Within evGW0@r2SCAN, Cd₂ZnS₃ (cadmium zinc sulfide) [#186] is found to have a calculated minimum vertical band gap of 2.554 eV.
intermetallic Sc₃Ir₂Ni [#65] was studied in HSE, where its calculated electronic band gap equals 0.00 eV.
Sc₂SiAl [#51] was studied in MS2, where its density of states within about 0.2 eV of the Fermi energy equals 0.718 states/eV per atom.
BeMg₃S₃Se [#160] was studied in PET-OMat-S (machine-learned potential), where its formation enthalpy equals -1.19 eV/atom.
TlNaCdO2 [C2/m] was studied in HSE, where its calculated density equals 6.705 g/cm³, its average distance from each atom to its closest neighbor equals 2.246 Å, its unit-cell edge length b equals 3.547 Å, its c-axis lattice parameter equals 9.453 Å, its angle β between the conventional lattice vectors a and c equals 120.6 deg and its average of the 5 shortest interatomic distances from the Tl site equals 2.842 Å.
In2GaAlSb3As [P1] (+2% biaxial strain in the (001) plane, other dimensions held) was studied in GGA-PBEsol, where its lowest q = 0 optical phonon frequency ν_opt (minus sign if imaginary) equals 49.46 cm^-1.
Within HSE, Pb₃MgS₃Se [#160] is found to have a calculated minimum vertical band gap of 1.122 eV.
Within GGA-PBEsol, IrPdO₄ (iridium palladium oxide) [#65] (+0.75% isotropic strain within the (001) plane) is found to have a V/N of 10.8 Å³ per atom.